First-principles data

Cs2Bi2O5 (P1), -0.75% uniaxial strain along [100] by GGA-PBEsol → energy relative to the unstrained cell 0.284 meV/atom, uniaxial stress, positive in tension -0.418 GPa
ordered Si$_{0.5}$Ge$_{0.25}$Sn$_{0.25}$ (Fmm2), uniaxial strain ∥ [001]: +1.5% by OFR2 → energy relative to the unstrained cell 0.801 meV/atom, uniaxial stress, positive in tension 1.510 GPa
rocksalt YN (Fm$\bar{3}$m), [001]–[110] shear strain: +3.6% by GGA-PBEsol → energy relative to the unstrained cell 7.349 meV/atom, shear stress 4.584 GPa
Mg2Sn2Se3Te (Cm), -3% biaxial strain in the (100) plane by PET-OMat-S (machine-learned potential) → energy relative to the unstrained cell 8.966 meV/atom, mean in-plane stress, positive in tension -1.861 GPa
ordered Hg$_{0.75}$Zn$_{0.25}$Se (R3m), +2% (11$\bar{2}$0) biaxial strain by Stillinger-Weber (force field) → energy relative to the unstrained cell 5.663 meV/atom, mean in-plane stress, positive in tension 1.703 GPa
InGaAl2N4 (I-42m), -2.4% equibiaxial strain in (001) by GGA-PBEsol → energy relative to the unstrained cell 10.59 meV/atom, mean in-plane stress, positive in tension -5.973 GPa
KRbMg3GeP4 (P2), +1.2% uniaxial strain along [001] by DFT-LDA → energy relative to the unstrained cell 0.328 meV/atom, uniaxial stress, positive in tension 0.356 GPa
SnSiGe2 (R3m), -3% biaxial strain in the (0001) plane by SevenNet-l3i5 (machine-learned potential) → energy relative to the unstrained cell 16.91 meV/atom, mean in-plane stress, positive in tension -3.651 GPa
InGa3PSb3 (P3m1), -3% uniaxial strain along [1-100], other dimensions held by PET-OMAD-S (machine-learned potential) → energy relative to the unstrained cell 6.283 meV/atom, uniaxial stress, positive in tension -2.475 GPa
Ge2As2Te5 (P-3m1), -1.5% uniaxial strain along [11-20] by rVV10 → energy relative to the unstrained cell 1.373 meV/atom, uniaxial stress, positive in tension -1.014 GPa
H$_{3}$SBr (R3m), uniaxial strain ∥ [1$\bar{1}$00]: -3% by rVV10 (remark: doubtful: it relaxed to a cell whose proportions differ from the given one's by over 8%) → energy relative to the unstrained cell 0.933 meV/atom, uniaxial stress, positive in tension -0.628 GPa
Al$_{3}$P$_{2}$Sb (I$\bar{4}$m2), +2% (001) biaxial strain by PET-OMat-S (machine-learned potential) → energy relative to the unstrained cell 5.530 meV/atom, mean in-plane stress, positive in tension 1.842 GPa
ordered Mg$_{0.5}$Hg$_{0.5}$Se (I$\bar{4}$2d), uniaxial strain ∥ [001]: -2% by GGA-PBEsol → energy relative to the unstrained cell 0.803 meV/atom, uniaxial stress, positive in tension -0.455 GPa
BaTaNbO6 (Cm), +1.5% uniaxial strain along [001], other dimensions held by r2SCAN+SOC → energy relative to the unstrained cell 1.465 meV/atom, uniaxial stress, positive in tension 1.940 GPa
ordered Mg$_{0.5}$Cd$_{0.5}$S (R3m), uniaxial strain ∥ [0001]: +1% by GGA-PBEsol → energy relative to the unstrained cell 0.442 meV/atom, uniaxial stress, positive in tension 0.692 GPa
In$_{7}$P$_{2}$As$_{2}$Sb$_{3}$ (R3m), uniaxial strain ∥ [0001]: +2.4% by GGA-PBEsol → energy relative to the unstrained cell 4.282 meV/atom, uniaxial stress, positive in tension 1.918 GPa